[r2SCAN meta-GGA] P substituting for Mo at the coincidence interface of tetragonal MoSi2(110) with TiN(001), areal solute density 1/1.06 nm⁻², commensurate 6:12 surface cells, θ = 1.7°, ε(TiN) = 2.7%, -3.8% (remark: not checked against measurements; an idealized interface, with no sites tried inside the TiN): free-surface segregation energy from a substitutional site in bulk MoSi2 (negative if bound) (solute on the TiN fracture surface) = -4.37 eV
[r2SCAN meta-GGA] Co substituting for Si at the coincidence interface of tetragonal MoSi2(110) with β-Si3N4(0001), one solute atom per 0.53 nm², matched at 3:1 surface cells, rotated by 29.9°, Si3N4 strained by 3.1% and 2.8% (remark: not checked against measurements; an idealized interface, with no sites tried inside the Si3N4; the fracture surfaces are metastable; includes a transfer of charge that parted faces wouldn't have): free-surface segregation energy from a substitutional site in bulk MoSi2 (negative if bound) (solute on the Si3N4 fracture surface) = -0.44 eV